DFT results

| Crystal | Space group | System | Method | Remark | Result |
|---|---|---|---|---|---|
| amorphous CaMgSi2O6 | - | reaction Mg-O + H2O → Mg-OH + H-O of one molecule with one Mg-O bond, at one 1.97 Å bond picked as typical, with the attacked Mg bonded to 6 O, and the leaving O to 1 Si, 1 Mg and 1 Ca at angles of 101° and 129° to the bond | rev-vdW-DF2 on r2SCAN+rVV10 geometries | barely checked against measurements; a learned potential made the glass; other bonds change too; probably about 0.2 eV too low, to judge by coupled cluster on molecules; the search is unsure in glasses with a metal; the attacked bond doesn't fully break | transition-state energy relative to the gas-phase molecule and pristine glass 0.41 eV |
| diamond cubic Si | Fd-3m | C migration by the vacancy mechanism, path: the lowest for long-range travel, on Si's site, paired with a vacancy of Si, charge -1 | DD-r2SCAN | a rival form or path lies close; the same calculation in r2SCAN missed its lab check | migration volume (positive if pressure raises the barrier) -7.6 Å³; dE_m/dε for in-plane biaxial strain, (001) plane (ε > 0 in tension, min. over orientations) -200 meV/%; maximum ∂E_m/∂ε_biax over orientations, (001) plane, tensile strain positive 285 meV/%; min. dE_m/dε over orientations (uniaxial stress ∥ [110], tensile ε > 0) -189 meV/%; maximum strain derivative of the migration barrier over orientations, uniaxial stress along [110] (tensile strain positive) 265 meV/% |